{"formula": "Hf4CN3", "sg": "C2/m", "xc": "r²SCAN", "shortest distance between two atoms [Å]": 2.247}